| Crystal | Symmetry | Case | Functional | Remark | Principal ²⁹Si hyperfine value (smallest in size) [MHz] | Principal ²⁹Si hyperfine value (middle in size) [MHz] | Principal ²⁹Si hyperfine value (largest in size) [MHz] |
|---|---|---|---|---|---|---|---|
| diamond cubic Si | Fd-3m | Cd on Si's site, charge +1, spin 3/2, about Td symmetry, nucleus: Si with 3 Si at 2.33 Å and 1 Cd at 2.58 Å, 2.58 Å from the atom with the most spin, mean of 4 alike | hybrid DFT (HSE06) | the isotropic part lacks core polarization | -5.45 | -5.45 | -42.1 |